Compound  Space group  Functional  E_f [eV/atom]
BaSrZn4AlSn3  I212121  DFT-r2SCAN  -0.40
CaRu2C2  I4/mmm  DFT-PBEsol  0.09
Nb4Pd7Pt5  Cm  DFT-PBEsol  -0.59
WMoSi2C4  P3m1  DFT-r2SCAN  0.13